First-principles data

When LiInAs (P-3m1) is calculated with hybrid DFT (HSE06), the average electron effective mass is 0.07 m₀. We ran DFT (PBEsol) on SrPb2SnTe4 (P2/m) (remark: doubtful) and found that its average electron effective mass is 0.12 m₀. We ran r2SCAN+D3(BJ)-ATM on MgAs2 (Pna21) and found that its average electron effective mass is 0.47 m₀. When Al2Ga2Sb3P (Cmm2) is calculated with hybrid DFT (HSE06), the average electron effective mass is 0.16 m₀. We ran AK13 on Sb4S3SeTe2 (R3m) and found that its average electron effective mass is 0.86 m₀. When Be4S3O (Amm2) is calculated with r2SCAN+rVV10, the average electron effective mass is 0.54 m₀. When Sn2AuI7 (P-1) is calculated with DFT (LDA) (remark: doubtful), the average electron effective mass is 0.57 m₀. When RbNaPdC2 (P3m1) is calculated with DFT (PBEsol), the average electron effective mass is 0.34 m₀.